Computed values

We ran PBE on ordered Si₀.₅Ge₀.₅ (P3̄m1) (ε_biax = +1.5% in the (0001) plane) and found that its total energy per atom referenced to zero strain is 5.717 meV/atom and its average of the two in-plane principal stresses (tension taken as positive) is 2.616 GPa.

We ran PBEsol on ordered Cd₀.₁Zn₀.₉ (Amm2) (ε_biax = -0.75% in the (001) plane) (remark: doubtful) and found that its total energy per atom referenced to zero strain is 0.749 meV/atom.

We ran LDA on AlBN₂ (R3m) (ε_biax = -0.5% in the (0001) plane) and found that its total energy per atom referenced to zero strain is 0.803 meV/atom and its average of the two in-plane principal stresses (tension taken as positive) is -3.079 GPa.

We ran PET-OMAD-S (machine-learned potential) on Mo₅WN₆ (C2/m) (+2.25% [100]/[001] shear strain) and found that its total energy per atom referenced to zero strain is 4.604 meV/atom and its τ is 6.591 GPa.